Computed values

baddeleyite-type hafnia, (Sc_Hf–Zr_Hf) defect complex, charge 0, spin 1/2, about C1 symmetry, nucleus: Sc with 7 O at 2.06 to 2.33 Å, part of the defect, 2.19 Å from the atom with the most spin
functional: PBEsol on HSE06 geometries
net spin on the atom (in its Voronoi cell): -0.009 electrons